{"compound": "InP (F-43m) with Zr on 3.12% of the In sites (6.1×10²⁰ cm⁻³)", "system": "periodic array of neutral dopants, at the undoped r2SCAN+rVV10 lattice, site symmetry -42m, no spin-orbit coupling", "method": "DFT (r2SCAN)", "remark": "not checked against measurements; another form is close in energy, and other methods may prefer it; dopant states pin the Fermi level, so the carrier count is an estimate", "VBM energy of the doped crystal relative to the pristine VBM, after alignment at the host cores [eV]": -0.095, "VBM spectral weight [%]": 93, "Zr share of the VB edge [%]": 1.9, "energy of the minority-spin valence band edge relative to the majority-spin edge [eV]": 0.008, "doping-induced conduction band edge shift (aligned at the host cores) [eV]": 0.055, "Bloch character retained by the conduction band edge [%]": 96}
{"compound": "substitutionally doped 2H-MoS2 (P63/mmc, F on S, site fraction 6.25%, N_F = 2.3×10²¹ cm⁻³)", "system": "bulk layered, fixed cell of the undoped crystal (r2SCAN+rVV10), periodic neutral dopants, mirror-only m site, SOC excluded", "method": "r2SCAN on r2SCAN+rVV10 geometries", "remark": "not checked against measurements; another form is close in energy, and other methods may prefer it", "VBM energy of the doped crystal relative to the pristine VBM, after alignment at the host cores [eV]": -0.044, "VBM spectral weight [%]": 95, "F share of the VB edge [%]": 0.6, "energy of the minority-spin valence band edge relative to the majority-spin edge [eV]": 0.044, "doping-induced conduction band edge shift (aligned at the host cores) [eV]": 0.001, "Bloch character retained by the conduction band edge [%]": 84}
{"compound": "γ-InSe (R3m) doped with Ge on 2% of the In sites (3.4×10²⁰ cm⁻³)", "system": "3D bulk layered phase, charge-neutral ordered dopants, site bonded to 3 Se and 1 In, upper half of its layer along z, undoped r2SCAN+rVV10 cell, 3m dopant site, no spin-orbit", "method": "LAK on r2SCAN+rVV10 geometries", "remark": "not checked against measurements; another form is close in energy, and other methods may prefer it", "VBM energy of the doped crystal relative to the pristine VBM, after alignment at the host cores [eV]": -0.010, "VBM spectral weight [%]": 100, "Ge share of the VB edge [%]": 0.3, "energy of the minority-spin valence band edge relative to the majority-spin edge [eV]": 0.010}
{"compound": "Mo-site-doped 2H-MoS2 (P63/mmc) with an atomic ratio Ti/(Mo + Ti) of 2% (3.7×10²⁰ cm⁻³)", "system": "ordered uncharged dopants in a bulk layered crystal, r2SCAN+rVV10-optimized lattice of the undoped material, spin-orbit effects ignored", "method": "r2SCAN on r2SCAN+rVV10 geometries", "remark": "not checked against measurements; its carriers just fill a band of the ordered array, and might be free in a random alloy", "VBM energy of the doped crystal relative to the pristine VBM, after alignment at the host cores [eV]": 0.098, "VBM spectral weight [%]": 87, "Ti share of the VB edge [%]": 3.9, "doping-induced conduction band edge shift (aligned at the host cores) [eV]": 0.027, "Bloch character retained by the conduction band edge [%]": 98, "titanium character of the conduction band edge [%]": 0.2}
{"compound": "Ga-doped wurtzite CdS (P6₃mc) with Ga on 2.78% of the Cd sites (5.5×10²⁰ cm⁻³)", "system": "periodic doping, neutral charge state, lattice vectors held at pristine r2SCAN+rVV10 values, SOC off", "method": "HSE06 on r2SCAN geometries", "remark": "not checked against measurements", "VBM energy of the doped crystal relative to the pristine VBM, after alignment at the host cores [eV]": -0.038, "VBM spectral weight [%]": 94, "Ga share of the VB edge [%]": 0.1, "doping-induced conduction band edge shift (aligned at the host cores) [eV]": -0.159, "Bloch character retained by the conduction band edge [%]": 96, "gallium character of the conduction band edge [%]": 3.6}
{"compound": "bulk SnO2 (P42/mnm) in which I substitutes for 2.08 mol% of the O (dopant density 1.1×10²¹ cm⁻³)", "system": "periodic neutral dopants, r2SCAN lattice of the undoped material, dopant site symmetry m, SOC not included", "method": "LAK on r2SCAN geometries", "remark": "not checked against measurements; another form is close in energy, and other methods may prefer it", "VBM energy of the doped crystal relative to the pristine VBM, after alignment at the host cores [eV]": -0.144, "VBM spectral weight [%]": 62, "I share of the VB edge [%]": 8.3, "doping-induced conduction band edge shift (aligned at the host cores) [eV]": 0.030, "Bloch character retained by the conduction band edge [%]": 95, "iodine character of the conduction band edge [%]": 2.0}
{"compound": "bulk AlAs (F-43m) in which Mg substitutes for 6.25% of the Al (N_Mg = 1.4×10²¹ cm⁻³)", "system": "periodically repeated neutral dopants, lattice constants fixed at the undoped r2SCAN values, no SOC", "method": "DFT (r2SCAN)", "remark": "not checked against measurements", "VBM energy of the doped crystal relative to the pristine VBM, after alignment at the host cores [eV]": 0.108, "VBM spectral weight [%]": 93, "Mg share of the VB edge [%]": 1.1, "doping-induced conduction band edge shift (aligned at the host cores) [eV]": 0.090, "Bloch character retained by the conduction band edge [%]": 99, "magnesium character of the conduction band edge [%]": 1.1}
{"compound": "bulk SiGe (F-43m) in which S substitutes for 6.25% of the Si (N_S = 1.5×10²¹ cm⁻³)", "system": "ordered alloy host, periodically repeated neutral impurities of -43m point symmetry, r2SCAN lattice of the dopant-free host, spin-orbit coupling not included", "method": "TASK on r2SCAN geometries", "remark": "not checked against measurements; another form is close in energy, and other methods may prefer it; its carriers are neither clearly free nor bound", "VBM energy of the doped crystal relative to the pristine VBM, after alignment at the host cores [eV]": -0.213, "VBM spectral weight [%]": 91, "S share of the VB edge [%]": 3.5}